Calculated properties

Formula; Case; Theory; Remark; Lower limit of log10 of the uptake rate on TiN(100) over that on Si3N4 at 350 °C; Upper bound of the log10 uptake-rate ratio of TiN(100) to Si3N4 at 350 °C
clean TiN(100) versus NH2/NH-terminated amorphous Si3N4 (4.3 and 4.3 nm⁻², respectively); "initial uptake of tricarbonyl(trimethylenemethane)ruthenium after the inhibitor bis(dimethylamino)dimethylsilane (100 Pa; a layer with a one-molecule gap in each cell wherever it stays), precursor gas at 10 Pa"; transition-state theory on r2SCAN+rVV10 (no better than guessing on published processes); "this method missed its lab check on sticking probabilities; first steps on ideal surfaces, not a film's selectivity; one patch of a glass that a learned potential made; the limits are for a further step that takes 1 s or no time; the slab has a lower form; this approach missed its lab check on selectivity"; 2.3; 12.1